DFT results

carbon nitride imide (HC2N3), neutral hydrogen vacancy defect (v_H), vs. pure elements, 48 atoms/cell
functional: mBEEF
remark: doubtful: it includes the strain energy of another functional's geometry
formation energy: 2.09 eV

LiGaAs2O7 [C2]
functional: HSE06 hybrid DFT
calculated widest gap near the Fermi level: 5.029 eV
calculated gap between filled and empty levels: 5.029 eV

Ga4B2N4AsP [Cm]
functional: SevenNet-0 (machine-learned potential)
formation energy: -0.26 eV per atom

Sc2AuGa3 [P3m1], neutral scandium self-interstitial (Sc_i), vs. pure elements, 36 atoms/cell
functional: GGA-PBEsol
formation energy: 1.85 eV

CaTlBr3, 2D sheet
functional: GGA-PBEsol
ionization potential: 6.41 eV

Ca3Ag2Ge4 [C2/m]
functional: HSE06 hybrid DFT
remark: doubtful: it includes the strain energy of another functional's geometry
formation energy: -0.43 eV per atom

In7AsSb6 [I-4m2], indium-site cadmium (Cd_In) (site 2 of 4), substituted fraction x = 1/14
functional: HSE06 hybrid DFT
remark: doubtful: it includes the strain energy of another functional's geometry
substitution energy: 0.73 eV

PtNiSb4(110) [P2/m], 9.5 Å thick film
functional: r2SCAN-L
work function: 4.62 eV